Calculated properties

CH2C* + O* → CHC* + OH* on Ru(10-15) was studied in rev-vdW-DF2, where its C-H distance in the transition state (breaking bond) equals 1.57 Å, its H-O distance in the transition state (forming bond) equals 1.40 Å, its magnitude of the transition state's imaginary frequency (rigid slab) equals 1564 cm-1, its net Bader charge on the adsorbate in the transition state equals -1.36 e and its zero-point correction to the forward barrier equals -0.12 eV.

The (Si_In–O_i) defect complex in c-In2O3 (net charge +2, electron spin 1/2, host In site with 6 bonds to O averaging 2.19 Å, symmetry close to C1) was studied in PBEsol on HSE06 geometries, where its net spin on all the In atoms equals 0.00 electrons, its net spin on all the O atoms equals 1.00 electrons and its net spin on all the Si atoms equals -0.01 electrons.

the reactant complex of the gas-phase oxidative addition Ru(PhEt) + H2O → RuH(PhEt)(OH) (triplet; PhEt: ethylbenzene) was studied in ωB97M-V//ωB97X-D3(BJ) (ωB97X-V for some structures) (remark: not checked against measurements), where its enthalpy at 298 K relative to the separated reactants equals -47.7 kJ/mol.

Co on Ga's site in zinc-blende GaP in F-43m (charge -1, 3 unpaired electrons) was studied in r²SCAN, where its on-site force constant of Co (in any direction) equals 10.8 eV/Å².

An In atom (neighbours O at 2.06, 2.06, 2.08, 2.17 and 2.29 Å; nearest metal Zn at 3.28 Å; 4.36 Å from the defect) at an O vacancy (charge +1; the missing O was bonded to 2 In and 2 Zn; nearest metals Zn at 2.0 Å, In at 2.0 Å, In at 2.4 Å, Zn at 2.8 Å and In at 3.4 Å) in amorphous In-Ga-Zn oxide (In:Ga:Zn = 2:1:3) was studied in r²SCAN (remark: not checked against measurements; a learned potential made the glass; it may ionize in a larger cell; this method's Ga and In couplings were 30 to 70% too small in two measured radicals; the isotropic part lacks core polarization; this form is never the stable one in HSE06), where its isotropic ¹¹⁵In hyperfine coupling equals 83.3 MHz, its principal ¹¹⁵In hyperfine value (smallest in size) equals 82.4 MHz, its principal ¹¹⁵In hyperfine value (middle in size) equals 83.1 MHz and its principal ¹¹⁵In hyperfine value (largest in size) equals 84.5 MHz.

the gas-phase dissociative ionization e⁻ + GeS2 → GeS⁺ + S + 2 e⁻ was studied in r2SCAN-D4//ωB97X-D3(BJ) (remark: not checked against measurements), where its thermochemical threshold energy at 0 K equals 12.88 eV.

The reaction Hf(NMe2)4 → C8H23HfN4* + H* (by C-H scission; Hf(NMe2)4 = tetrakis(dimethylamido)hafnium) at a full inhibitor layer of butylamine (bound by BuNH2 → C4H10N* + ½ H2; 6.1 per nm²) on Cu (111), bare (surface cell area 1.48 nm², p = 10 Pa) was studied in transition-state theory on optB88-vdW//r2SCAN+rVV10 (remark: not checked against measurements; a surface atom is drawn up, over an unknown barrier; from a constrained structure, not a true saddle; the final products' energy is unknown; with estimated vibrations), where its log10 of the net rate per site in s⁻¹, ignoring competing reactions (150 °C) equals -49.0, its log10 of the net rate per site in s⁻¹, ignoring competing reactions (250 °C) equals -40.7 and its log10 of the net rate per site in s⁻¹, ignoring competing reactions (350 °C) equals -35.0.

An Ag_Si center in beta-Si3N4 (net magnetization 2 μB (q = -1), 1 μB (q = -2)) was studied in HSE06 + one-dimensional multiphonon theory (remark: from an extrapolated curve; other routes probably dominate; such values missed their lab check badly, and real capture can be far faster), where its direct multiphonon capture cross-section at 300 K (hole capture at charge -2) equals 1.8e-17 cm², its direct multiphonon capture cross-section at 150 K (hole capture at charge -2) equals 1.9e-17 cm², its direct multiphonon capture cross-section at 450 K (hole capture at charge -2) equals 2.9e-17 cm², its direct multiphonon capture coefficient at 300 K (hole capture at charge -2) equals 2.1e-10 cm³/s and its activation energy of the capture cross-section near 300 K (hole capture at charge -2) equals 0.01 eV.

Within HSE, nitrogen incorporated in place of oxygen in an amorphous Ga-Zn-O network (Ga-to-Zn ratio of 2 to 1) (3-fold O site, pre-defect bonds to Ga of 1.89/1.93/1.96 Å) (remark: a learned potential made the glass; not checked against measurements, and a related check on crystals missed; one site in one model; includes a lasting rearrangement of the glass) is found to have a reaction energy of filling the O vacancy (negative if favourable) (from ½N2, charge 0 when empty and -1 when filled, Fermi level at the conduction band minimum) of -1.22 eV and a reaction energy of filling the O vacancy (negative if favourable) (from ½N2, charge +2 when empty and -1 when filled, Fermi level at the conduction band minimum) of -0.86 eV.

The reaction O-H* + HfCp(NMe2)3 → O-Hf(NMe2)3* + CpH (HfCp(NMe2)3 = (cyclopentadienyl)tris(dimethylamido)hafnium) on amorphous HfO2 with 6.7 OH per nm² (1.19 nm² cell) was studied in ωB97M-V//r2SCAN+rVV10 (remark: r2SCAN+rVV10 missed its lab check on barriers; a higher saddle may lie on the way; crowded by its periodic images; includes a rearrangement of the surface; one patch of a glass that a learned potential made; other bonds change too), where its activation barrier (from the adsorbed state) equals 1.53 eV.

SiClOCH(CH2N(CH3)2)(CH3)* → SiOCH(CH2N(CH3)2)(CH3)* + Cl* on the Ni-terminated δ-Ni2Si(100) surface (b < a < c) was studied in rev-vdW-DF2 (remark: not checked against measurements), where its reaction energy (each species adsorbed separately) equals -0.01 eV.

Within r²SCAN, a self-supporting film (orientation (110), thickness 1.21 nm) of Rh in Fm-3m (9 atomic planes, ordered array of 9.8 O adatoms per nm² on the upper surface) (remark: magnetic here, unlike the bulk, perhaps spuriously) is found to have a relaxed interlayer spacing (layers 1 and 2 from the top) of 1.353 Å, a relaxed interlayer spacing (layers 2 and 3 from the top) of 1.304 Å and a relaxed interlayer spacing (layers 3 and 4 from the top) of 1.383 Å.